crystal; space group; case; functional; remark; result
ordered Hf₁.₅Zr₀.₅Co (110); Pmc2₁; slab thickness = 3.8 Å; DFT-PBEsol; -; "mean distance to the nearest neighbour 2.497 Å; distance between the film's outermost nuclei 2.336 Å; shortest distance between two atoms 2.469 Å"
Al2NP; R3m; Sn substituting for P, 1 in 7; DFT (LDA); doubtful; "net spin moment of the cell 0.188 μB; largest spin moment on one atom 0.011 μB"